Computed values

formula & system & functional & remark & quadrupole coupling C_Q of ⁶⁷Zn [MHz] & field-gradient asymmetry η \\
\hline
amorphous InGaZnO4 & Zn atom (bonded to 4 O at 1.93 to 2.06 Å), defect-free, quenched sample 8 & DFT-r2SCAN & such values missed their lab check; a learned potential made the glass; the sign means little, as η is near 1 & 25.9 & 0.92 \\